Within rMS-RPBEl, orthorhombic Na4MgZnCl4Br4 [Immm] (remark: doubtful: it includes the strain energy of another functional's geometry) is found to have a mixing enthalpy with respect to Cmmm Na2MgCl2Br2 and Cmmm Na2ZnCl2Br2 of 0.560 meV atom⁻¹.